DFT results

- MgH2OCl2 (space group Pnma), (001) surface, 16.9 Å film: r2SCAN computed energy gap 2.71 eV
- tetragonal AlHg2AgSe4 (space group I-42m, tetragonal): LDA (remark: doubtful: it includes the strain energy of another functional's geometry) ΔEf -0.37 eV per atom